DFT results

[PBEsol ΔSCF on r2SCAN+rVV10 geometries] amorphous InGaZnO4 with 6.9 OH per nm², surface Ga atom (bonded to 3 O, and to C of the adsorbate; 1.9 Å below the adsorbate-free surface's top heavy atom) beside reacted AlMe3 (split into C2H6Al (on O) and CH3 (on Ga)), coverage 0.86 per nm² (remark: its lab check passed, but had no case like this; one small patch, and a learned potential made the glass; the surface is metastable, as it has a lower form; its calibration, in a metal, may not carry over; other products may be lower): Ga 2p3/2 core-electron binding energy (CEBE) from the adsorbate-free substrate's vacuum level on a scale anchored to one measured line = 1121.44 eV